* Y2IrO6 (space group P212121): a learned potential, on slabs that it relaxed and DFT didn't mean surface energy of the equilibrium shape, from slabs that a learned potential relaxed and DFT didn't 1.181 J/m², share of the equilibrium shape on its main form of face, from slabs that a learned potential relaxed and DFT didn't 35 %, flatness of the equilibrium shape, from slabs that a learned potential relaxed and DFT didn't 1.03, elongation of the equilibrium shape, from slabs that a learned potential relaxed and DFT didn't 1.12, sphericity of the equilibrium shape, from slabs that a learned potential relaxed and DFT didn't 0.93
* Ag2CuAsO4 (space group P1): r2SCAN meta-GGA volume 13.5 Å³ per atom
* Mg3MoO6 (space group R3), interstitial H: r2SCAN meta-GGA binding energy of one added H atom -0.34 eV, volume that one added H atom takes up 4.0 Å³, change of the cell's net moment with one H atom added 1 μB
* B2 HfRu, (211) slab: r2SCAN+rVV10 work function 3.56 eV
* CaCu3V4O12 (space group R-3): r2SCAN+U net magnetic moment 0.05 μB per atom
* CaV2O4 (space group I41/a): r2SCAN meta-GGA density 4.28 g/cm³, cohesive energy 6.06 eV/atom
* HfTi5C5 (space group C2/m): r2SCAN meta-GGA shear modulus 163 GPa, Young's modulus 393 GPa
* Mn3Al2B2 (space group Cmmm), (150) slab: r2SCAN meta-GGA work function 4.94 eV
* GdRu2Si (space group Cmcm): r2SCAN meta-GGA elongation of the equilibrium shape 1.18, flatness of the equilibrium shape 1.03, mean surface energy of the equilibrium shape 1.84 J/m², formation energy of a 5 nm particle -0.383 eV per atom
* MoGa2 (space group Fddd), (001) slab: r2SCAN meta-GGA work function 4.27 eV
* CuSn4S8 (space group F-43m): r2SCAN meta-GGA net magnetic moment 0.00 μB per atom
* PmAg3Te3 (space group R-3), (10-11) slab: r2SCAN+rVV10 surface energy 0.47 J/m²
* zinc germanate (Zn2GeO4) (space group P4_122): HSE06 hybrid DFT computed least direct gap 3.72 eV, computed band gap with spin-orbit coupling 3.70 eV [experiment: Zn2GeO4 (R-3): band gap = 4.68 eV; Zn2GeO4 (willemite, R-3): band gap = 4.6 eV]
* A15 Ta3Sn: r2SCAN meta-GGA formation energy -0.08 eV per atom
* MgCd2Se3 (space group Cmc2_1): DD-r2SCANH with spin-orbit coupling computed band gap 2.63 eV
* Ti6InBi (space group Pm-3), (211) surface: RPBE adsorption energy of O by RPBE -3.32 eV, adsorption energy of CO by RPBE -2.95 eV, adsorption energy of O less that of CO by RPBE -0.37 eV
* Au5GeO4 (space group P2_1/c): HSE06 hybrid DFT formation energy -0.24 eV per atom
* Ta2Mn3Si (space group P6_3/mmc), (11-20) slab: RPBE adsorption energy of H by RPBE -0.77 eV
* Ga4GeSb2Te (space group I-42m): the study of doping limits (r2SCAN, against HSE06's band edges) n-type doping limit below the conduction-band bottom 0.45 eV, p-type doping limit above the valence-band top -0.05 eV
* pyrite-type iridium oxide: r2SCAN, from the Fermi surface mean plasma frequency 3.12 eV
* Sr2TmBiO6 (space group P21/c), (11-3) surface: r2SCAN meta-GGA surface energy 1.28 J/m²
* LuOs3B2 (space group P6/mmm): r2SCAN meta-GGA bulk modulus 280 GPa
* InGaO3 (space group R-3): r2SCAN meta-GGA density 6.94 g/cm³, energy above competing phases 44 meV/atom, cohesive energy 4.68 eV/atom
* nitronium tetranitratoaurate (Au(NO2)(NO3)4) (space group P2_1/c), (10-2) slab: r2SCAN+rVV10 surface energy 0.28 J/m²